Calculated properties

Ta<sub>3</sub>Rh<sub>5</sub> in Cmmm (under biaxial strain of +1.6% in the (001) plane) was studied in DFT (r2SCAN), where its longest distance from Rh to its first shell of neighbours equals 2.933 Å and its strain normal to the (001) plane equals -2.084 %.
RhO2F6 in P-1 (at 8 GPa) was studied in rVV10, where its longest distance from Rh to its first shell of neighbours equals 1.888 Å and its change in volume equals -19.85 %.